With HSE, we obtain for the zirconium–vacancy complex (Zr_{Hf}–V_{O}) in polar orthorhombic hafnium(IV) oxide (space group Pca21) a complex binding energy for Fermi level at the host's own trapped hole's level (positive = bound) of 0.01 eV, a complex binding energy for Fermi energy at mid-gap (positive = bound) of 0.01 eV, a complex binding energy for Fermi energy at the conduction band edge (positive = bound) of -0.11 eV and a complex binding energy for neutral defects (positive = bound) of 0.09 eV.